Within DFT-r2SCAN, interstitial Ar in TaN (P-6m2) (most stable site, Ar takes a site of N and pushes that atom out, Ar next to 6 Ta and 4 N, host N displaced off the lattice sites) is found to have a shortest Ar-Ta interatomic distance of 2.22 angstrom, a shortest Ar-N interatomic distance of 2.24 angstrom and an Ar–vacancy distance (vacancy on the nearest ideal N site) of 0.23 angstrom.